{"formula": "Fe₂Co₅Ge", "sg": "Pbam, #55", "xc": "PBEsol", "a [Å]": 4.871, "unit-cell parameter b [Å]": 9.698, "lattice parameter c [Å]": 3.658, "mass per unit volume [g/cc]": 9.206, "mean nearest-neighbor separation [Å]": 2.393, "shortest nearest-neighbor distance [Å]": 2.376}
{"formula": "Sr3Ni4Cu4", "sg": "I-42m", "case": "Y substituting for Sr, 1 in 9", "xc": "r2SCAN", "a [Å]": 7.331, "lattice parameter c [Å]": 7.406, "⟨d⟩ from the doped site to its 8 NNs [Å]": 2.964, "volume change per atom [%]": -1.261}
{"formula": "NbCo2Te3", "sg": "P21/m", "xc": "rVV10", "a [Å]": 7.590, "unit-cell parameter b [Å]": 3.779, "lattice parameter c [Å]": 10.32, "mass per unit volume [g/cc]": 7.000, "mean nearest-neighbor separation [Å]": 2.586, "cell angle beta (conventional cell) [deg]": 108.0}
{"formula": "SnC", "sg": "R-3m", "case": "Li substituting for Sn, 1 in 14", "xc": "r2SCAN", "a [Å]": 3.530, "lattice parameter c [Å]": 18.48, "⟨d⟩ from the doped site to its 3 NNs [Å]": 2.252, "volume change per atom [%]": -0.387}